| compound | space group | functional | result |
|---|---|---|---|
| ZrTaSb | I4/mmm | r²SCAN | resistivity–mean free path product along the worst axis 40.3 ×10⁻¹⁶ Ω m² |
| Mg2Al3 | R-3m | r²SCAN | resistivity–mean free path product along the worst axis 8.43 ×10⁻¹⁶ Ω m² |
| MnAl | Pmma | r²SCAN | resistivity–mean free path product along the worst axis 22.7 ×10⁻¹⁶ Ω m² |
| Ni9InSi2 | P4/mmm | r²SCAN | resistivity–mean free path product along the worst axis 31.9 ×10⁻¹⁶ Ω m²; charge-current spin polarization Pj 23 % |
| Ta6O | C2/m | r²SCAN | resistivity–mean free path product along the worst axis 23.5 ×10⁻¹⁶ Ω m² |
| MgAg9In2 | P4/mmm | r²SCAN | resistivity–mean free path product along the worst axis 13.8 ×10⁻¹⁶ Ω m² |
| CaRuSi2 | P2_1/m | r²SCAN | resistivity–mean free path product along the worst axis 30.2 ×10⁻¹⁶ Ω m² |
| La2Zn7Sn | P-4m2 | r²SCAN | resistivity–mean free path product along the worst axis 25.4 ×10⁻¹⁶ Ω m² |
| Y6SbTe3Se2 | C2/m | r2SCAN+rVV10 | resistivity–mean free path product along the worst axis 37.8 ×10⁻¹⁶ Ω m² |
| YRh2B | P6_222 | r²SCAN | resistivity–mean free path product along the worst axis 25.8 ×10⁻¹⁶ Ω m² |
| ilmenite-type AgBiO3 | - | r²SCAN | resistivity–mean free path product along the worst axis 203 ×10⁻¹⁶ Ω m² |
| Zr2Pd2Bi | P4/mbm | r²SCAN | resistivity–mean free path product along the worst axis 37.0 ×10⁻¹⁶ Ω m² |
| PdCu5Zn2 | Pbam | r²SCAN | resistivity–mean free path product along the worst axis 11.4 ×10⁻¹⁶ Ω m² |
| CrTi5N6 | C2/m | r²SCAN | resistivity–mean free path product along the worst axis 24.4 ×10⁻¹⁶ Ω m² |
| Ce3Ir2B2N3 | I4/mmm | r²SCAN | resistivity–mean free path product along the worst axis 54.6 ×10⁻¹⁶ Ω m²; charge-current spin polarization Pj -45 % |
| Sc6Ru5Ga | Immm | r²SCAN | resistivity–mean free path product along the worst axis 20.4 ×10⁻¹⁶ Ω m² |
| RhPd2Pt2 | C2/m | r²SCAN | resistivity–mean free path product along the worst axis 7.75 ×10⁻¹⁶ Ω m²; charge-current spin polarization Pj -11 % |
| La6Zn2C | P2_1/c | r²SCAN | resistivity–mean free path product along the worst axis 48.0 ×10⁻¹⁶ Ω m²; charge-current spin polarization Pj 5 % |
| CaNiPdSi2 | I-4m2 | r²SCAN | resistivity–mean free path product along the worst axis 12.1 ×10⁻¹⁶ Ω m² |
| HfCu2Zn2 | Pmmn | r²SCAN | resistivity–mean free path product along the worst axis 23.2 ×10⁻¹⁶ Ω m² |
| LaRhAuSi2 | I-4m2 | r²SCAN | resistivity–mean free path product along the worst axis 14.3 ×10⁻¹⁶ Ω m² |
| Hf3Ti4Bi2 | C2/m | r²SCAN | resistivity–mean free path product along the worst axis 50.4 ×10⁻¹⁶ Ω m² |
| Mg2ZrRh | P4mm | r²SCAN | resistivity–mean free path product along the worst axis 24.1 ×10⁻¹⁶ Ω m² |
| FeRh4Ga5 | P4/mmm | r²SCAN | resistivity–mean free path product along the worst axis 33.5 ×10⁻¹⁶ Ω m² |
| ZrCu4Zn8 | I4/mmm | r²SCAN | resistivity–mean free path product along the worst axis 16.3 ×10⁻¹⁶ Ω m² |
| Y2MgIn | P4/mmm | r²SCAN | resistivity–mean free path product along the worst axis 31.1 ×10⁻¹⁶ Ω m² |
| SrCu2Ge | P6_3/mmc | r²SCAN | resistivity–mean free path product along the worst axis 29.8 ×10⁻¹⁶ Ω m² |
| CaBi2RhO6 | P2_1/c | r²SCAN | resistivity–mean free path product along the worst axis 141 ×10⁻¹⁶ Ω m²; charge-current spin polarization Pj -100 % |
| La2MgRu2 | C2/c | r²SCAN | resistivity–mean free path product along the worst axis 81.6 ×10⁻¹⁶ Ω m² |
| YbSnF6 | R-3 | r²SCAN | resistivity–mean free path product along the worst axis 114 ×10⁻¹⁶ Ω m² |
| Mg2PtAu | P4/mmm | r²SCAN | resistivity–mean free path product along the worst axis 10.9 ×10⁻¹⁶ Ω m² |
| V12PtGe3 | Pmmm | r²SCAN | resistivity–mean free path product along the worst axis 21.7 ×10⁻¹⁶ Ω m² |